Within DD-PBE0 on HSE06 geometries, the C-Ga pair ($\mathrm{C_{Al}}$–$\mathrm{Ga_{Al}}$) in sapphire (Al$_2$O$_3$) (charge 0, spin 1/2, about C1 symmetry, nucleus: Al with 6 O at 1.75 to 2.17 Å, 3.15 Å from the atom with the most spin, mean of 2 alike) (remark: this charge is never the stable one) is found to have a ∫(ρ↑ − ρ↓) dV over the atom's Voronoi cell of 0.007 electrons.
The Ga-Ta pair ($\mathrm{Ga_{Sn}}$–$\mathrm{Ta_{Sn}}$) in rutile SnO$_2$ (P4$_2$/mnm, No. 136) (charge +1, spin 1/2, about Cs symmetry, nucleus: Sn with 6 O at 2.00 to 2.19 Å, 2.19 Å from the atom with the most spin) was studied in r²SCAN on HSE06 geometries, where its ∫(ρ↑ − ρ↓) dV over the atom's Voronoi cell equals -0.007 electrons.
A Mn dopant on a Si site ($\mathrm{Mn_{Si}}$) in zinc-blende SiGe (an ordered alloy, charge -1, spin 2, about Cs symmetry, nucleus: Si with 4 Ge at 2.36 to 2.41 Å, 3.99 Å from the atom with the most spin, mean of 2 alike) was studied in PBEsol on HSE06 geometries (remark: may be spin-contaminated), where its ∫(ρ↑ − ρ↓) dV over the atom's Voronoi cell equals 0.020 electrons.
Within r²SCAN on HSE06 geometries, the S-N pair ($\mathrm{S_{Si}}$–$\mathrm{N_{i}}$) in c-Si (charge 0, spin 1/2, about Cs symmetry, nucleus: Si with 1 S at 2.34 Å and 3 Si at 2.34 to 2.36 Å, with the most spin, mean of 2 alike) (remark: the cell is far too small for this state) is found to have a ∫(ρ↑ − ρ↓) dV over the atom's Voronoi cell of 0.087 electrons.
A Pd dopant on a Si site ($\mathrm{Pd_{Si}}$) in 4H-SiC (P6$_3$mc, No. 186) (4H polytype, charge +1, spin 1/2, on the hexagonal site of Si, about C3v symmetry, nucleus: Si with 4 C at 1.87 to 1.88 Å, 5.01 Å from the atom with the most spin, mean of 3 alike) was studied in HSE06, where its ∫(ρ↑ − ρ↓) dV over the atom's Voronoi cell equals 0.014 electrons, its s contribution to the site's PAW-sphere spin magnetisation equals 0.001 electrons, its PAW-sphere p spin population of the atom equals 0.002 electrons and its atomic d spin population ρ$_d$ (PAW sphere) equals 0.004 electrons.
The Ca-N pair ($\mathrm{Ca_{Hf}}$–$\mathrm{N_{O}}$) in monoclinic HfO$_2$ (charge +1, spin 1, on the O site with 3 Hf at a mean 2.08 Å, about C1 symmetry, nucleus: Hf with 7 O at 2.06 to 2.30 Å and 1 N at 2.93 Å, 2.93 Å from the atom with the most spin) was studied in r²SCAN on HSE06 geometries, where its ∫(ρ↑ − ρ↓) dV over the atom's Voronoi cell equals 0.007 electrons.
The F-Ti pair ($\mathrm{F_{O}}$–$\mathrm{Ti_{Hf}}$) in hafnium zirconium oxide HfZrO$_4$ (Pc, No. 7) (polar orthorhombic phase, Hf and Zr in alternate (001) planes, charge +2, spin 1/2, on the O site with 1 Hf and 2 Zr at a mean 2.11 Å, about C1 symmetry, nucleus: F with 2 Zr at 2.11 to 2.24 Å and 1 Ti at 2.44 Å, part of the defect, 2.75 Å from the atom with the most spin) was studied in PBEsol on HSE06 geometries, where its ∫(ρ↑ − ρ↓) dV over the atom's Voronoi cell equals -0.001 electrons.
The Hf-O pair ($\mathrm{Hf_{Zr}}$–$\mathrm{O_{i}}$) in baddeleyite (ZrO$_2$) (charge +1, spin 1/2, about C1 symmetry, nucleus: Zr with 8 O at 2.10 to 2.30 Å, 2.19 Å from the atom with the most spin) was studied in DD-PBE0 on HSE06 geometries (remark: this charge is never the stable one), where its ∫(ρ↑ − ρ↓) dV over the atom's Voronoi cell equals -0.013 electrons.